At the r²SCAN+rVV10 level, Na2CeSn3Se6 (space group C2/m) shows an average Na Bader charge of 0.85 e, an average Ce Bader charge of 1.79 e, an average Sn Bader charge of 0.99 e and an average Se Bader charge of -1.08 e.
According to r2SCAN meta-GGA, MoRh2Pd (space group Pmmn, no. 59) has an average Mo Bader charge of 1.03 e, an average Rh Bader charge of -0.34 e and an average Pd Bader charge of -0.36 e.
According to r2SCAN meta-GGA, Ba2Au12Al7 (space group P-6, no. 174) has an average Ba Bader charge of 1.32 e, an average Au Bader charge of -1.24 e and an average Al Bader charge of 1.75 e.
According to r2SCAN meta-GGA, Ti2ZnN (space group Cmcm) has an average Ti Bader charge of 1.38 e, an average Zn Bader charge of -0.83 e and an average N Bader charge of -1.92 e.
According to r2SCAN meta-GGA, Ti3ON3 (space group I-43m, no. 217) has an average Ti Bader charge of 2.04 e, an average O Bader charge of -1.19 e and an average N Bader charge of -1.64 e.
According to r²SCAN+U, SrCaCrNbO6 (space group Pc, no. 7) has an average Sr Bader charge of 1.62 e, an average Ca Bader charge of 1.62 e, an average Cr Bader charge of 1.90 e, an average Nb Bader charge of 2.82 e and an average O Bader charge of -1.33 e.
According to r2SCAN meta-GGA, Ba3Rh2Hg2 (space group C2/m, no. 12) has an average Ba Bader charge of 1.19 e, an average Rh Bader charge of -0.87 e and an average Hg Bader charge of -0.91 e.
At the r2SCAN meta-GGA level, SrRh2Sb2 (space group P4/nmm, no. 129) shows an average Sr Bader charge of 1.42 e, an average Rh Bader charge of -0.76 e and an average Sb Bader charge of 0.05 e.
According to r2SCAN meta-GGA, Sc5Ru4Ga (space group P4/mmm, no. 123) has an average Sc Bader charge of 1.48 e, an average Ru Bader charge of -1.57 e and an average Ga Bader charge of -1.11 e.
According to r2SCAN meta-GGA, Ti3Cu4Ga2 (space group C2/m) has an average Ti Bader charge of 1.23 e, an average Cu Bader charge of -0.66 e and an average Ga Bader charge of -0.52 e.
According to r²SCAN+rVV10, MnIn2SeS3 (space group P1, no. 1) has an average Mn Bader charge of 1.19 e, an average In Bader charge of 1.28 e, an average Se Bader charge of -0.82 e and an average S Bader charge of -0.97 e.
At the r2SCAN meta-GGA level, Na5Pr4Ge4O16F (space group I-4, no. 82) shows an average Na Bader charge of 0.89 e, an average Pr Bader charge of 2.27 e, an average Ge Bader charge of 2.39 e, an average O Bader charge of -1.39 e and an average F Bader charge of -0.85 e.
According to r2SCAN meta-GGA, CuZn5 (space group Amm2, no. 38) has an average Cu Bader charge of -0.17 e and an average Zn Bader charge of 0.03 e.
According to r2SCAN meta-GGA, YPtGa4 (space group P-1, no. 2) has an average Y Bader charge of 1.61 e, an average Pt Bader charge of -1.37 e and an average Ga Bader charge of -0.06 e.
At the r2SCAN meta-GGA level, ScCoRh2B (space group P4/mmm, no. 123) shows an average Sc Bader charge of 1.67 e, an average Co Bader charge of -0.06 e, an average Rh Bader charge of -0.72 e and an average B Bader charge of -0.18 e.
According to r²SCAN+rVV10, CuAu3Te2 (space group R-3m) has an average Cu Bader charge of 0.35 e, an average Au Bader charge of -0.25 e and an average Te Bader charge of 0.21 e.
At the r²SCAN+rVV10 level, CaGa2I8 (space group C2/m) shows an average Ca Bader charge of 1.52 e, an average Ga Bader charge of 1.05 e and an average I Bader charge of -0.45 e.
According to r2SCAN meta-GGA, Y2Ir2In (space group C2/c, no. 15) has an average Y Bader charge of 1.70 e, an average Ir Bader charge of -1.68 e and an average In Bader charge of -0.05 e.
At the r2SCAN meta-GGA level, Ba2Cu5Si4 (space group C2/m, no. 12) shows an average Ba Bader charge of 1.24 e, an average Cu Bader charge of -0.29 e and an average Si Bader charge of -0.26 e.
According to r2SCAN meta-GGA, CaIrInSn (space group Cmc2_1, no. 36) has an average Ca Bader charge of 1.39 e, an average Ir Bader charge of -1.61 e, an average In Bader charge of 0.16 e and an average Sn Bader charge of 0.05 e.
According to r2SCAN meta-GGA, Zr2Ru5ZnSi2 (space group P4/mbm, no. 127) has an average Zr Bader charge of 1.72 e, an average Ru Bader charge of -1.00 e, an average Zn Bader charge of 0.21 e and an average Si Bader charge of 0.68 e.
According to r2SCAN meta-GGA, CaAuZnSi2 (space group I-4m2, no. 119) has an average Ca Bader charge of 1.41 e, an average Au Bader charge of -1.08 e, an average Zn Bader charge of 0.22 e and an average Si Bader charge of -0.28 e.
At the r2SCAN meta-GGA level, CoIr3 (space group P6_3/mmc, no. 194) shows an average Co Bader charge of 0.61 e and an average Ir Bader charge of -0.20 e.
According to r²SCAN+U, Ca2Ni2O5 (space group Pbam, no. 55) has an average Ca Bader charge of 1.60 e, an average Ni Bader charge of 1.39 e and an average O Bader charge of -1.20 e.